Simulation summary

Task: estimate the r2SCAN result for TiMo4Al in C2/m ([001] axis strained uniaxially by +1.5%).
Answer: atomic volume 15.7 A^3/atom